{"formula": "tetragonal YAl3S6", "sg": "P4/ncc", "xc": "DFT (r2SCAN)", "ΔE_f [eV per atom]": -1.50}
{"formula": "monoclinic Sc3Hf3C5", "sg": "C2/m", "xc": "DFT (r2SCAN)", "ΔE_f [eV per atom]": -0.79}
{"formula": "tetragonal Ir8Zn7B2", "sg": "I4/mmm", "xc": "DFT (r2SCAN)", "ΔE_f [eV per atom]": -0.18}
{"formula": "tetragonal Fe6Sb6O17", "sg": "P-4", "xc": "r²SCAN+U", "ΔE_f [eV per atom]": -1.53}
{"formula": "rhombohedral Co2ScAl3O8", "sg": "R-3m", "xc": "r²SCAN+U", "ΔE_f [eV per atom]": -2.88}
{"formula": "tetragonal Y3SiN4F", "sg": "I4/mcm", "xc": "DFT (r2SCAN)", "ΔE_f [eV per atom]": -2.10}
{"formula": "tetragonal CsTaN2", "sg": "I-42d", "xc": "r²SCAN+rVV10", "ΔE_f [eV per atom]": -1.17}
{"formula": "monoclinic SrNiO2", "sg": "C2/c", "xc": "DFT (r2SCAN)", "ΔE_f [eV per atom]": -2.09}
{"formula": "orthorhombic Y3Ir2Ge6", "sg": "Immm", "xc": "DFT (r2SCAN)", "ΔE_f [eV per atom]": -0.66}
{"formula": "orthorhombic YCuMg3S5", "sg": "Pnnm", "xc": "DFT (r2SCAN)", "ΔE_f [eV per atom]": -1.61}
{"formula": "hcp cadmium", "expt.": "Cd (α): formation enthalpy -0.14 kcal/mol (298 K, relative to gamma Cd)", "xc": "DFT (r2SCAN)", "ΔE_f [eV per atom]": 0.00}
{"formula": "PtRhSbTe3", "sg": "P21", "xc": "r²SCAN+rVV10", "ΔE_f [eV per atom]": -0.42}
{"formula": "monoclinic V12O19", "sg": "P2", "xc": "DFT (r2SCAN)", "ΔE_f [eV per atom]": -2.56}
{"formula": "Sr7PbS8", "sg": "P4/mmm", "xc": "r²SCAN+rVV10", "ΔE_f [eV per atom]": -2.26}
{"formula": "orthorhombic Ba12Zr9W2O36", "sg": "Cmmm", "xc": "DFT (r2SCAN)", "ΔE_f [eV per atom]": -3.41}
{"formula": "tetragonal Lu2Be2SiO7", "sg": "P-42_1m", "xc": "DFT (r2SCAN)", "ΔE_f [eV per atom]": -3.41}
{"formula": "monoclinic MnFe3AuN4", "sg": "Cm", "xc": "DFT (r2SCAN)", "ΔE_f [eV per atom]": -0.09}
{"formula": "orthorhombic Gd3TiO5N", "sg": "Cmc2_1", "xc": "hybrid DFT (HSE06)", "ΔE_f [eV per atom]": -3.17}
{"formula": "hexagonal Ca3SnO", "sg": "P6_3/mmc", "xc": "DFT (r2SCAN)", "ΔE_f [eV per atom]": -1.79}
{"formula": "Li2Ni3Al2", "sg": "I4/mmm", "xc": "DFT (r2SCAN)", "ΔE_f [eV per atom]": -0.38}
{"formula": "hexagonal Hf3Ti3OsBi2", "sg": "P-62m", "xc": "DFT (r2SCAN)", "ΔE_f [eV per atom]": -0.29}
{"formula": "orthorhombic AlZr3Ge2Se3", "sg": "Pmmn", "xc": "DFT (r2SCAN)", "ΔE_f [eV per atom]": -1.15}
{"formula": "Na3Li4SrAg2Mg2Te8", "sg": "Pm", "xc": "DFT (r2SCAN)", "ΔE_f [eV per atom]": -0.98}
{"formula": "Nb3Se2", "sg": "I4/mmm", "xc": "optB86b-vdW", "ΔE_f [eV per atom]": -0.62}